Sn3Zr5C (P63/mcm, #193), lead substitutional on tin, substitution level 1/12 by r2SCAN -> substitutional energy 0.6 eV
GaS (R-3m, #166), aluminum substitutional on sulfur, substitution level 1/26 by r2SCAN (remark: doubtful: it includes the strain energy of another functional's geometry) -> substitutional energy 4.4 eV
Ag2Na4PSb (Amm2, #38), germanium substitutional on antimony, substitution level 1/4 by TM (remark: doubtful: it includes the strain energy of another functional's geometry) -> substitutional energy 1.6 eV
AgAu4 (I4/mmm, #139), lithium substitutional on silver, substitution level 1/5 by MACE-MPA-0 (machine-learned potential) -> substitutional energy -1.0 eV
Ba2BiTaO6 (R-3), Cr substituting for Bi, 1 in 4 by r2SCAN+rVV10 (remark: doubtful: it includes the strain energy of another functional's geometry) -> substitutional energy -2.3 eV
MgLaPt4Al2 (R-3m), Si substituting for Al, 1 in 8 by r2SCAN+SOC (remark: doubtful: it includes the strain energy of another functional's geometry) -> substitutional energy 0.7 eV
AuPd4La2Sb3 (C222, #21), platinum substitutional on palladium (site 2 of 3), substitution level 1/12 by HSE06 (remark: doubtful: it includes the strain energy of another functional's geometry) -> substitutional energy 0.1 eV
YB4 (P4/mbm, #127), strontium substitutional on yttrium, substitution level 1/8 by r2SCAN+SOC (remark: doubtful: it includes the strain energy of another functional's geometry) -> substitutional energy 1.5 eV
In3B2As4Sb (P1), S substituting for As (site 2 of 4), 1 in 16 by PBEsol -> substitutional energy -0.5 eV
Ru2AlSi (P4/mmm), Pt substituting for Ru, 1 in 16 by PET-OMat-S (machine-learned potential) -> substitutional energy -0.7 eV
Zn7HgSeTe7 (Pm, #6), antimony substitutional on tellurium (site 3 of 7), substitution level 1/14 by LDA (remark: doubtful: it includes the strain energy of another functional's geometry) -> substitutional energy 1.1 eV
ordered Ta2W2.5Mo0.5 (P4/mmm, #123), titanium substitutional on tantalum (site 1 of 2), substitution level 1/16 by MACE-MPA-0 (machine-learned potential) -> substitutional energy 0.4 eV
Sn2Ca6NS (Fm-3m, #225), indium substitutional on tin, substitution level 1/8 by r2SCAN (remark: doubtful) -> substitutional energy 1.0 eV
In6AsSb5 (P1, #1), gallium substitutional on indium (site 3 of 6), substitution level 1/18 by BEEF-vdW (remark: doubtful: it includes the strain energy of another functional's geometry) -> substitutional energy -0.1 eV
FeSi2 (P4/mmm, #123), beryllium substitutional on iron, substitution level 1/8 by r2SCAN+rVV10 -> substitutional energy 1.9 eV
Al5NiIrRu3 (P4mm, #99), platinum substitutional on nickel, substitution level 1/4 by optB88-vdW (remark: doubtful: it includes the strain energy of another functional's geometry) -> substitutional energy -0.8 eV